DFT results

When trigonal GaAl₂Pt₉ [P-3m1] is calculated with PET-OMat-S (machine-learned potential), the transverse acoustic velocity v_T in polycrystalline form is 2.111 km/s and the θ_D from elastic constants is 285.4 K.
When rhombohedral InRu₂Fe [R-3m] is calculated with DFT (PBEsol), the transverse acoustic velocity v_T in polycrystalline form is 2.695 km/s and the θ_D from elastic constants is 369.9 K.
When orthorhombic ZnMg₄S₂Te₃ [Imm2] is calculated with DFT (PBEsol), the transverse acoustic velocity v_T in polycrystalline form is 2.067 km/s and the θ_D from elastic constants is 228.9 K.
When orthorhombic Ni₃MnY₂Ge₄ [C222] is calculated with PET-OMat-S (machine-learned potential), the transverse acoustic velocity v_T in polycrystalline form is 2.715 km/s and the θ_D from elastic constants is 355.6 K.
We ran PET-MAD-S 1.6 (machine-learned potential) on HfTi2Zr6Ag3 [Cmmm] (remark: doubtful: it relaxed to a cell whose proportions differ from the given one's by over 8%) and found that its transverse acoustic velocity v_T in polycrystalline form is 1.890 km/s and its θ_D from elastic constants is 230.6 K.
We ran PET-OMat-S (machine-learned potential) on Ir2As2TeSe [P21] and found that its transverse acoustic velocity v_T in polycrystalline form is 2.882 km/s and its θ_D from elastic constants is 355.0 K.
We ran MACE-MPA-0 (machine-learned potential) on monoclinic Ca₆Se₃Te₂S [C2/m] and found that its transverse acoustic velocity v_T in polycrystalline form is 2.772 km/s and its θ_D from elastic constants is 300.6 K.
When orthorhombic NiPtMo₂ [Pmm2] is calculated with hybrid DFT (HSE06), the transverse acoustic velocity v_T in polycrystalline form is 3.051 km/s and the θ_D from elastic constants is 422.2 K.
We ran DFT (PBEsol) on hexagonal Nb₅TaC₆ [P-6] and found that its transverse acoustic velocity v_T in polycrystalline form is 3.239 km/s and its θ_D from elastic constants is 474.5 K.
We ran MACE-MPA-0 (machine-learned potential) on orthorhombic Co₄YLa₃ [Imm2] and found that its transverse acoustic velocity v_T in polycrystalline form is 1.670 km/s and its θ_D from elastic constants is 200.5 K.
We ran DFT (PBEsol) on monoclinic Ag₄SrBa₃Te₆ [Cm] and found that its transverse acoustic velocity v_T in polycrystalline form is 1.679 km/s and its θ_D from elastic constants is 177.2 K.
When orthorhombic Zn₃AuCu₂La₃Mg₃ [Imm2] is calculated with PET-OMat-S (machine-learned potential), the transverse acoustic velocity v_T in polycrystalline form is 1.561 km/s and the θ_D from elastic constants is 187.8 K.
When orthorhombic ZnNiPt₂ [Cmmm] is calculated with hybrid DFT (HSE06), the transverse acoustic velocity v_T in polycrystalline form is 2.181 km/s and the θ_D from elastic constants is 306.2 K.
We ran PET-OMat-S (machine-learned potential) on orthorhombic Ag₂CuIr₃Sc₆ [Immm] and found that its transverse acoustic velocity v_T in polycrystalline form is 2.214 km/s and its θ_D from elastic constants is 283.1 K.
When monoclinic SnCsH [P2₁/m] is calculated with PBEsol+SOC, the transverse acoustic velocity v_T in polycrystalline form is 1.163 km/s and the θ_D from elastic constants is 121.3 K.
We ran PET-MAD-S 1.6 (machine-learned potential) on monoclinic Sn₆S₃Te₂Se [Cm] and found that its transverse acoustic velocity v_T in polycrystalline form is 1.682 km/s and its θ_D from elastic constants is 182.0 K.
We ran PET-OMat-S (machine-learned potential) on monoclinic Co₃Fe₆SiGe₂ [C2/m] and found that its transverse acoustic velocity v_T in polycrystalline form is 2.406 km/s and its θ_D from elastic constants is 356.4 K.
When Ni8Sn [I4/mmm] is calculated with DFT (PBEsol), the transverse acoustic velocity v_T in polycrystalline form is 2.947 km/s and the θ_D from elastic constants is 438.4 K.
When orthorhombic MoNb [Cmmm] is calculated with DFT (PBEsol), the transverse acoustic velocity v_T in polycrystalline form is 2.923 km/s and the θ_D from elastic constants is 385.8 K. In the lab, Nb0.5Mo0.5 (alloy, bcc, Im-3m) shows a Debye temperature of 380 K (calorimetric).
When tetragonal NiPd₄ [I4/mmm] is calculated with DFT (r2SCAN), the transverse acoustic velocity v_T in polycrystalline form is 2.382 km/s and the θ_D from elastic constants is 329.4 K.
We ran HISS on AlIn3O4 [Amm2] and found that its transverse acoustic velocity v_T in polycrystalline form is 2.551 km/s and its θ_D from elastic constants is 336.3 K.
When orthorhombic Zn₃RuCu₂Ti₆ [Cmmm] is calculated with PET-OMat-S (machine-learned potential), the transverse acoustic velocity v_T in polycrystalline form is 2.597 km/s and the θ_D from elastic constants is 351.5 K.
When tetragonal Ti₄Sc₃HfP₄ [I4mm] is calculated with MACE-MPA-0 (machine-learned potential), the transverse acoustic velocity v_T in polycrystalline form is 3.877 km/s and the θ_D from elastic constants is 506.4 K.
We ran PBEsol+U on monoclinic Co₂P₂SeS [P2₁] and found that its transverse acoustic velocity v_T in polycrystalline form is 4.589 km/s and its θ_D from elastic constants is 632.7 K.